Calculated properties

Task: estimate the rev-vdW-DF2 result for TaTiVWS8 (P2/m, #10).
Answer: volume 18.2 Å³ per atom

Task: estimate the PBEsol result for BaYLiTe3 (P2_1/m, #11).
Answer: volume 32.4 Å³ per atom

Task: estimate the MS1 result for Nb4Ta3Mo2 (P-3m1, #164).
Answer: volume 17.1 Å³ per atom

Q: What does HSE06+D3(BJ) give for C2H6Cl5TaS (Cmc21) (remark: doubtful: it includes the strain energy of another functional's geometry)?
A: The formation energy is -0.76 eV atom⁻¹.

Task: estimate the r²SCAN+rVV10 result for PdSe (R-3m, #166).
Answer: N(E) within ~0.2 eV of E_F 0.532 states/eV per atom, Fermi-surface average of v_F 6.699 10⁵ m/s, G_H 18.02 GPa, polycrystalline Young's modulus (Hill) 49.63 GPa, stiffness matrix element C11 111.5 GPa and stiffness matrix element C12 78.57 GPa

Task: estimate the PBEsol result for Tl2MnF5 (P4/mmm, #123).
Answer: N(E) within ~0.2 eV of E_F 0.192 states/eV per atom, spin polarization near the Fermi level 100 % and largest on-site spin moment 3.633 Bohr magnetons

Q: What does TPSS give for CsAsO2 (P3_121, #152)?
A: The volume is 23.4 Å³ per atom.

Q: What does HLE17 give for YbBiO4 (I4_1/amd, #141)?
A: The average electron effective mass is 0.29 m_0.

Q: What does M06-SX give for ScInS2 (R3m, #160) (under 1 GPa)?
A: The calculated direct band gap is 2.391 eV.

Task: estimate the PBEsol result for TiIrGa (P6_3/mmc, #194).
Answer: volume 14.4 Å³ per atom

Q: What does PBEsol give for CrPt12Zn3 (P4/mmm) (-1.5% biaxial strain in the (001) plane)?
A: The magnetization M is 0.12 Bohr magnetons per atom.

Q: What does MACE-MPA-0 (machine-learned potential) give for PuIr3B2 (P6/mmm, #191) (+2.4% biaxial strain parallel to (0001))?
A: The lowest zone-center optical phonon frequency (negative if imaginary) is 63.89 1/cm.

Task: estimate the HSE06 result for Pb6SSe4Te (P3m1) (-2.4% biaxial strain in the (0001) plane).
Answer: calculated bandgap energy 0.41 eV

Q: What does r2SCAN give for Pb2AlGaSn2H2 (P3m1)?
A: The formation energy is 0.18 eV atom⁻¹.

Q: What does BLYP give for NaBaTiBiO6 (F-43m, #216) (+1% biaxial strain parallel to (001)) (remark: doubtful)?
A: The average electron effective mass is 0.34 m_0.

Q: What does PBEsol give for Hf5Mn4Ru (P4/mmm, #123)?
A: The theoretical density is 13.05 g/cm^3, the mean NN distance is 2.707 Å, the cell parameter a is 3.135 Å, the c is 15.70 Å and the average first-shell bond length around the Hf site is 2.817 Å.